Calculated properties

Within r2SCAN, Ca4P2HI [R-3m] is found to have a lowest optical phonon at the zone centre (negative if imaginary) of 58.01 cm⁻¹, a mean electronic relative permittivity of 5.687, a long-wavelength refractive index (mean over directions) of 2.385 and a birefringence (extraordinary less ordinary index) of -0.042.
Within PBEsol, Y2ZnIn [Fm-3m] is found to have a lowest optical phonon at the zone centre (negative if imaginary) of 109.2 cm⁻¹.
Cs$_3$F$_2$Cl [P$\bar{3}$m1] was studied in WC, where its lowest optical phonon at the zone centre (negative if imaginary) equals 41.47 cm⁻¹.
Within rVV10, AgNCO [P2$_1$/m] (-4.5% uniaxial deformation along [100], cell otherwise fixed) is found to have a lowest optical phonon at the zone centre (negative if imaginary) of 36.19 cm⁻¹.